DFT results

With transition-state theory on optB88-vdW//r²SCAN+rVV10, we obtain for the reaction [C5H7O2]* + Mo(MeCp)(CO)2(NO) → [C5H7O2]Mo(MeCp)(CO)(NO)* + CO (Mo(MeCp)(CO)2(NO) = dicarbonyl(methylcyclopentadienyl)(nitrosyl)molybdenum) at a full inhibitor layer of acetylacetone (enol) (bound by Hacac + NH2* → C5H7O2* + NH3; 3.4 per nm²), less one molecule per cell, on amorphous Si3N4 with 4.3 NH2 and 4.3 NH per nm² (1.16 nm² cell, gas at 10 Pa) (remark: not checked against measurements; an unconfirmed saddle; its edge-sharing tetrahedra may be unusually reactive; one patch of a glass that a learned potential made; the slab has a lower form; with estimated vibrations) a log₁₀ of the net reaction rate per surface site (s⁻¹) at 150 °C, side reactions ignored of -9.5, a log₁₀ of the net reaction rate per surface site (s⁻¹) at 250 °C, side reactions ignored of -7.9 and a log₁₀ of the net reaction rate per surface site (s⁻¹) at 350 °C, side reactions ignored of -6.8.

With r²SCAN+rVV10//rev-vdW-DF2, we obtain for the reaction Ir(Cp)* + H* → Ir* + CpH* on Ir(111) (remark: this method puts whole depositions too far uphill) a reaction energy E_rxn, non-interacting separate adsorbates of 1.04 eV.

Calculations on Si dangling bond back-bonded to two N and one O near the Si₄O₅N₂/Si(001) interface (4.1 Å into the amorphous Si4O5N2 from interface 1, total charge 0, reaction: Si-Cl + H2O → Si-OH + HCl) with r²SCAN + transition-state theory with a kT/h prefactor (remark: one path at one site in one model; an end point may not be fully relaxed; not checked against measurements) yield a log10 of the backward rate constant in s⁻¹, including ZPE correction, at 125 °C of 2.2 and a log10 of the backward rate constant in s⁻¹, including ZPE correction, at 400 °C of 6.8.

With HSE06, we obtain for interstitial C in monoclinic HfO2 (P21/c) (net spin 1 μB at charge +1 and 0 μB at charge 0) a generalised configuration coordinate offset ΔQ between the +1 and 0 charge states of 2.56 amu^½ Å and a peak atomic displacement for the +1/0 charge-state pair of 0.26 Å.

With r²SCAN with HSE06 band edges, we obtain for a Sb_{P} center in zincblende boron phosphide (chemical potentials referenced to the elemental phases) (remark: not checked against measurements) a ΔH_f (E_F = E_VBM + E_g/2) of 2.69 eV and a thermodynamically stable charge state at E_F = E_VBM + E_g/2 of 0.00 e.

With ωB97M-V/SMD//B3LYP-D4, we obtain for the aqueous cleavage of the Si-Si bond of Si(AsH2)(SiH3)(OH)-SiH3 (a cluster model of silicon with arsenic) by HF2⁻ (3 additional explicit water molecules, 1 M etchant, associative mechanism) (remark: this method missed its lab check; the change with temperature is unreliable) an effective activation Gibbs energy at 80 °C (maximum rise above the lowest preceding minimum, reactants included) of 82.6 kJ/mol and a log10 of the Eyring rate constant per bond (s⁻¹) at 80 °C and 1 M etchant of 0.7.

Calculations on SiCl₂CH₂CHCH₂(ads) → SiClCH₂CHCH₂(ads) + Cl(ads) on NiSi(111) with mixed Ni/Si termination with optB88-vdW//rev-vdW-DF2 (remark: not checked against measurements; the surface itself rearranges) yield a reaction energy E_rxn, non-interacting separate adsorbates of -0.50 eV.

Calculations on the Mo/TaN/Mo sandwich with bcc (110) leads and ~15 Å of melt-quenched TaN (lowest total energy among 3 small samples, stack order bottom → top, close-packed rows aligned parallel) with LAK + Landauer transport (remark: the same calculation in r2SCAN missed its lab check on sharp joins of pure metals; a learned potential made the glass) yield a resistance-area product of 6.15 fΩ m², a mean electron reflectivity of 87.3 % and a Landauer conductance per unit cross-sectional area of 0.1419 ×10¹⁵ S/m².

Calculations on Hf-doped layered hexagonal GaN with charge-compensating cation vacancies (Hf on 12.5%, vacancies on 4.17% of cation sites), layers held flat (fully relaxed, single Ga₄₀Hf₆N₄₈ SQS) with r²SCAN+rVV10 yield an ECN(Ga) of 3.6, an average bond distance of Ga to its bonded neighbors of 1.949 Å, an ECN(Hf) of 4.4, an average bond distance of Hf to its bonded neighbors of 2.073 Å, an ECN(N) of 3.6 and an average bond distance of N to its bonded neighbors of 1.965 Å.

Calculations on Au substituting for Si at the Σ5 (310)[001] symmetric tilt grain boundary in diamond-cubic Si (q = 0, 1 solute atom per 0.94 nm²) with HSE06 (remark: not checked against measurements) yield a segregation energy at the most stable site, relative to a substitutional site in bulk Si (negative = favorable segregation) of -0.78 eV.

With r²SCAN+rVV10, we obtain for a N adatom on bare AlN(10-10) a distance to the closest Al atom at the transition state for the easiest surface hop of 1.92 Å, an adatom height at the transition state of the easiest hop, relative to the clean surface's outermost atom of 1.76 Å, a Bader charge at the saddle point of the lowest-barrier hop of -0.77 e and a size of the adatom's Hirshfeld spin moment at the activated state of the easiest hop of 1.88 μB.

With r²SCAN on PBEsol geometries, we obtain for carbon atoms inserted at random interstitial positions in cobalt (P6₃/mmc) (c = 12.0/100 per lattice site, FM starting guess) (remark: this functional tends to overestimate metals' moments) an average local moment magnitude of 1.46 μB and a largest local magnetic moment magnitude of 2.00 μB.